[InF₂(H₂O)₄]+ in water, singlet state, octahedral geometry / B3LYP-D4/C-PCM with no outer waters (remark: a structure keeps a stray imaginary mode) / distance from the most positive H to its bonded O atom: 0.973 angstrom / E_ZPE: 266.6 kJ/mol / CN of In: 6
aqueous [WO₂(C₆H₄O₂)(OH)(H₂O)]⁻ ion, distorted octahedral, singlet, ligand bound by 2 phenolic O; ligand, in any protonation state: catecholate / B3LYP-D4/C-PCM with no outer waters / distance from the most positive H to its bonded O atom: 0.970 angstrom / E_ZPE: 341.5 kJ/mol / CN of W: 6
aqueous [Ru(HO2)(OH)(H2O)4]⁺, octahedral, doublet, ligand bound by 1 O, protonated at O; ligand, in any protonation state: peroxide / B3LYP-D4/C-PCM with no outer waters / distance from the most positive H to its bonded O atom: 0.972 angstrom / E_ZPE: 348.9 kJ/mol / CN of Ru: 6
[Ce(C₃H₂O₄)(H₂O)₈]+ in water, tricapped trigonal prismatic, doublet, ligand bound by 1 carboxyl O; ligand, in any protonation state: malonate / B3LYP-D4/C-PCM with no outer waters / distance from the most positive H to its bonded O atom: 0.970 angstrom / E_ZPE: 646.0 kJ/mol / CN of Ce: 9
aqueous [In(C₃H₂O₄)₂(H₂O)₂]⁻ ion, octahedral, singlet, ligand bound by 4 carboxyl O; ligand, in any protonation state: malonate / B3LYP-D4/C-PCM with no outer waters (remark: a structure keeps a stray imaginary mode) / distance from the most positive H to its bonded O atom: 0.973 angstrom / E_ZPE: 414.0 kJ/mol / CN of In: 6
aqueous [ZnCl₃(H₂O)]⁻ ion, tetrahedral, S = 0 / B3LYP-D4/C-PCM with no outer waters / distance from the most positive H to its bonded O atom: 0.972 angstrom / E_ZPE: 71.8 kJ/mol / CN of Zn: 4
[SiO(H₂SiO₄)(H₃SiO₄)(OH)]2− in water, tetrahedral, singlet, ligand bound by 2 O, protonated at O ×5; ligand, in any protonation state: silicate / B3LYP-D4/C-PCM with no outer waters / distance from the most positive H to its bonded O atom: 0.969 angstrom / E_ZPE: 270.7 kJ/mol / CN of Si: 4
aqueous [CrCl₂(OH)₂(H₂O)₂]⁻ ion, quartet state, octahedral geometry / B3LYP-D4/C-PCM with no outer waters / distance from the most positive H to its bonded O atom: 0.972 angstrom / E_ZPE: 202.2 kJ/mol / CN of Cr: 6
[Mn(OH)₄]2− in water, tetrahedral, sextet / B3LYP-D4/C-PCM with no outer waters / distance from the most positive H to its bonded O atom: 0.967 angstrom / E_ZPE: 116.9 kJ/mol / harmonic symmetric stretching wavenumber ν_s(Mn–ligand): 404 1/cm / CN of Mn: 4
aqueous [In(C2H4N4)(OH)(H2O)4]²⁺, octahedral, singlet, ligand bound by 1 ring N, protonated at ring N; ligand, in any protonation state: 3-amino-1,2,4-triazole / B3LYP-D4/C-PCM with no outer waters / distance from the most positive H to its bonded O atom: 0.973 angstrom / E_ZPE: 494.6 kJ/mol / CN of In: 6
Cd(NH₂OH)(H₂O)₅²⁺ (aq), octahedral, singlet, ligand bound by 1 amine N, protonated at O on N; ligand, in any protonation state: hydroxylamine / B3LYP-D4/C-PCM with no outer waters / distance from the most positive H to its bonded O atom: 0.971 angstrom / E_ZPE: 426.3 kJ/mol / CN of Cd: 6
aqueous [CoI(H2O)5]⁺, octahedral, quartet / B3LYP-D4/C-PCM with no outer waters / distance from the most positive H to its bonded O atom: 0.971 angstrom / E_ZPE: 321.5 kJ/mol / CN of Co: 6